Compound, Symmetry, System, Method, Remark, Result
ordered Cs0.5Rb0.5MgSb0.75As0.25, #107, keeping the Cs2K2Mg4Sb3As lattice, HISS, -, calculated minimum vertical band gap 1.942 eV; direction-averaged hole mass m_h (harmonic mean) 0.523 m₀; G_H 14.02 GPa; Hill-averaged Young's modulus 34.84 GPa; C11 56.75 GPa; C12 8.15 GPa
Hf4GaS8, F-43m, -, optB86b-vdW, -, average DOS within approximately ±0.4 eV of the Fermi level 0.403 states/eV per atom
kesterite CZGeS, #82, -, PET-MAD-S 1.6 (machine-learned potential), -, G_H 32.15 GPa; Hill-averaged Young's modulus 84.48 GPa; C11 100.3 GPa; C12 62.67 GPa; C13 63.40 GPa; C33 101.0 GPa
TaAg8, #139, P = 6 GPa, r²SCAN, -, average volume per atom 16.7 Å³ per atom
ordered Mg0.75Zn0.25Se0.25S0.5Te0.25, #5, -, PET-OMat-S (machine-learned potential), -, formation energy -1.08 eV atom⁻¹
MoMn3Pd12, #123, P = 6 GPa, r²SCAN, -, calculated energy band gap 0.00 eV
ordered Sc0.75In0.125Ga0.125N, #5, -, r²SCAN, -, average volume per atom 11.4 Å³ per atom
UWB4, Cmmm, -, HSE, -, calculated energy band gap 0.00 eV
ordered Mg0.5Cd0.5CoTe2, #119, -, r²SCAN, -, total magnetic moment per atom 0.26 Bohr magnetons per atom
ordered TiS0.2Se1.8, #156, -, DFT-LDA, -, average DOS within approximately ±0.4 eV of the Fermi level 0.403 states/eV per atom
TaW5Mo4, P4/mmm, "+3% biaxial strain in the (001) plane, other dimensions held", PET-OMAD-S (machine-learned potential), -, strain energy 50.85 meV/atom; average in-plane stress (tensile positive) 16.28 GPa
TaIr, #63, -, HSE03, -, min. optical phonon freq. at Γ (imag. as negative) 115.5 cm^-1
Hf4Zn2In5, P2/m, -, HISS, -, average volume per atom 20.4 Å³ per atom
MnB2GeO6, #148, ferromagnetic configuration, HSE, doubtful, direction-averaged hole mass m_h (harmonic mean) 2.656 m₀
FeCo8, #139, "+2% uniaxial deformation along [110], cell otherwise fixed", SevenNet-l3i5 (machine-learned potential), -, strain energy 2.497 meV/atom; longitudinal stress in uniaxial tension (+) or compression (−) 3.766 GPa
Hf4PdPtNi2Si4, #6, -, r²SCAN, -, calculated minimum vertical band gap 0.818 eV
MnCo7, #123, -, PBEsol+DMFT, -, long-time d-shell moment in the paramagnet (maximum over sites) 2.463 Bohr magnetons; largest instantaneous d-shell magnetic moment 2.979 Bohr magnetons
PdAg2Cu3Sn6, #156, -, GGA-PBEsol, -, average volume per atom 19.8 Å³ per atom
Cd3STe2, #156, -, GGA-PBEsol, -, G_H 13.75 GPa; Hill-averaged Young's modulus 37.48 GPa; C11 64.35 GPa; C12 37.89 GPa; C13 32.51 GPa; C33 76.09 GPa
Ca4Cu3Zn, #25, -, r²SCAN, -, formation energy -0.14 eV atom⁻¹
In4NPSb2, R3m, -, revTPSS, doubtful: it includes the strain energy of another functional's geometry, formation energy 0.20 eV atom⁻¹
ordered Cd0.75Hg0.25Te, #42, +0.75% [110] uniaxial strain, GGA-PBEsol, doubtful: it relaxed to a cell whose proportions differ from the given one's by over 8%, effective mass of electrons 0.02 m₀
Zr3NiO, #63, "biaxial ε_∥ = +2.25%, (010) plane", SG4, "doubtful: the average over energy may be far from the value at the Fermi level itself, and can even change the other way", average DOS within approximately ±0.2 eV of the Fermi level 0.701 states/eV per atom
4Hb-tantalum disulphide, -, -, rev-vdW-DF2, -, average DOS within approximately ±0.4 eV of the Fermi level 0.520 states/eV per atom